Simulation summary

Calculations on Sr2FeNbO6 (P4/mmm) (on the lattice of Ba2FeNbO6) with r²SCAN+rVV10 yield a net magnetic moment μ of 0.48 μB per atom.

Calculations on an ultrathin sheet of Cr<sub>3</sub>CoS<sub>4</sub>Br<sub>4</sub> (+2.4% uniaxial strain along a shortest lattice vector) with PBEsol yield a net magnetic moment μ of 0.75 μB per atom.